MgPb2SSe2 (space group P3m1, #156), neutral Pb-on-S antisite defect (PbS), 24-atom supercell, elemental reference states by PBEsol (remark: doubtful) => ΔE_f 3.52 eV